First-principles data

crystal  symmetry  functional  modulus of elasticity in shear [GPa]  Young's modulus [GPa]
Sc5O5N  Cm  DFT-r2SCAN  111  272
La3Ni2Ge2  Pbcm  DFT-PBEsol  30  81
Hf1 N2 Ti2  R-3m, No. 166  DFT-r2SCAN  141  349
C2 O1 Th3  Immm, No. 71  r2SCAN+rVV10  85  217
cubic Laves phase YPt2  -  DFT-r2SCAN  81  211
Cr1 Nb4 Si3  I4/mcm, No. 140  DFT-r2SCAN  114  283
Ca2 Mn1 O6 Ti1  P2_1/c, No. 14  DFT-r2SCAN  115  288
Cu2CdGeSe3S  Cm  r2SCAN+rVV10  25  68
In1 V2  I4/mmm, No. 139  r2SCAN+rVV10  74  175
Cr3 Hf2 Si1  P6_3/mmc, No. 194  DFT-r2SCAN  87  213
Al1 Cd1 In1 S4  I-4, No. 82  r2SCAN+rVV10  18  47
Cu11 Mn13 O32  C2/m, No. 12  r2SCAN+U  55  149
SrY2Si3O10  P-1  DFT-r2SCAN  50  129
Fe3InSn2  P6/mmm  DFT-r2SCAN  59  148
wurtzite-derived Mg2PN3  -  DFT-r2SCAN  94  237
Cu2 Ga1 S3  Cc, No. 9  DFT-r2SCAN  32  85
Mo1 Pt4  I4/m, No. 87  DFT-r2SCAN  116  307
Ba1 Cu1 F7 In1  P2_1/c, No. 14  r2SCAN+U  19  52
Al1 Ga3 Sr3  C2/m, No. 12  r2SCAN+rVV10  25  61
Hf8 Ru1 Te6  Pmmn, No. 59  DFT-r2SCAN  39  97
GdFeO3-type LaTiO3  -  r2SCAN+U  66  174
Mg4 Zr3  R-3m, No. 166  DFT-r2SCAN  26  68
Mo1 O4 Zn1  P2/c, No. 13  r2SCAN+rVV10  45  123
Mn3O4  I41/amd  r2SCAN+U  50  133
Ca2 O6 Ru1 Y1  Pc, No. 7  DFT-r2SCAN  66  172
Zr5Sb3S  P63/mcm  DFT-r2SCAN  58  150
Hf1 Mo1 Nb2  Immm, No. 71  r2SCAN+rVV10  59  159
spinel Na2WO4  -  DFT-r2SCAN  34  86
Mo6 Si1 Zn1  Pm-3, No. 200  DFT-r2SCAN  133  339
Cd2 Hg2 Te5 Zn1  I-4m2, No. 119  r2SCAN+rVV10  15  40
Mg6HgMnO8  P4/mmm  r2SCAN+U  88  222
Y2AlGe3  Pnma  DFT-PBEsol  45  113